Calculated properties

Crystal; Case; Theory; Remark; Result
monolayer GaTe/IrTe2 interface; -; r²SCAN+rVV10; -; "spacing 3.495 Å; work function of the contact 5.105 eV; change of vacuum level on adding the sheet -0.523 eV"
Se_Si at the NiSi2(001)/Si(001) interface; at a coverage of 1.69 × 10¹⁴ atoms cm⁻²; HSE06; "a lone dopant may differ; an idealized interface; the same calculation in r2SCAN failed its lab check"; "energy relative to the main interface site (in place of Si, in the interior of Si) 0.67 eV; energy relative to the main interface site (in place of Si, in the third atomic layer of Si) 0.35 eV; energy relative to the main interface site (in place of Si, in the interface) 0.27 eV; energy relative to the main interface site (in place of Si, in the second atomic layer of NiSi2) 0.00 eV; energy relative to the main interface site (in place of Si, in the interior of NiSi2) 0.77 eV"
PtSi on InP(001); -; r²SCAN with HSE06 band edges; "this method failed a lab check: a barrier's change between two contacts on one III–V crystal; this method failed a lab check: a barrier's change between two nitrides or other such compounds on Si or Ge"; "electron barrier 0.44 eV; hole barrier 0.90 eV"
Ti3AlC (110) (Pm-3m) deposited on Te3SeO8 (001) (P-1); -; r²SCAN+rVV10 with HSE06 band edges; this method failed a lab check: a barrier's change between two metals on one substrate; "electron barrier 1.23 eV; hole barrier 2.69 eV"
Cd (0001) (P63/mmc) deposited on ZrO2 (210) (Pca21); -; r²SCAN+rVV10 with HSE06 band edges; this method failed a lab check: a barrier's change between two metals on one substrate; "electron barrier 1.66 eV; hole barrier 3.84 eV"
largely disordered Al3Ni in contact with Al2O3; -; r²SCAN with HSE06 band edges; "a learned potential made the glass; doubtful"; hole barrier 4.929 eV
Y3Cu in contact with ZrO2; -; r2SCAN; a learned potential made the glass; work function of the parted electrode 3.139 eV
Cu(001) on CdF2(110) (fluorite structure); -; r²SCAN+rVV10; -; spacing 2.07 Å
Cu6Sn5 (001) (C2/c) deposited on SiS2 (110) (Ibam); -; r²SCAN+rVV10 with HSE06 band edges; this method failed a lab check: a barrier's change between two metals on one substrate; "electron barrier 0.85 eV; hole barrier 3.03 eV"
Si0.75Ge0.25/Si(001) interface containing Na interstitials; at a coverage of 0.84 × 10¹⁴ atoms cm⁻²; r2SCAN; the alloy is an ordered stand-in; "segregation energy (from the interior of Si) -0.17 eV; segregation energy (from the interior of Si0.75Ge0.25) 0.02 eV"
Nb4O5 (100) (P42/nmc) on an AgAlS2 (110) (I-42d) substrate; -; r²SCAN+rVV10; this method failed a lab check: work of separation; work of separation 1.83 J/m²
AgNbO3/K0.5Ag0.5Nb0.5Sb0.5O3 heterojunction on a (001) SrTiO3 substrate; -; a dielectric-dependent hybrid+SOC; -; "hole barrier from the first layer into the second 0.797 eV; calculated first layer's gap 2.178 eV; calculated second layer's gap 4.047 eV"
ZnS (0001)A (P63mc) [4H polytype] on a SnSb2Te4 (0001) (R-3m) substrate; -; r²SCAN+rVV10; -; "work of separation 0.36 J/m²; shortest distance across 2.56 Å; interface dipole 0.21 eV"
Bi_Si at the NiSi(101)/Si(111) interface; at a coverage of 1.95 × 10¹⁴ atoms cm⁻²; HSE06; "an idealized interface; the same calculation in r2SCAN failed its lab check"; "electron barrier 0.55 eV; hole barrier 0.61 eV"
Pt2Si (101) (I4/mmm) on a Pt6Si5 (001) (P21/m) substrate; -; r²SCAN+rVV10; -; "work of separation 2.72 J/m²; shortest distance across 2.47 Å; contact potential -0.09 eV"
Pt3Sr in contact with SiO2; -; r2SCAN; a learned potential made the glass; "effective work function 3.352 eV; work function of the parted electrode 2.261 eV; unrelaxed work of separation 1.375 J/m²"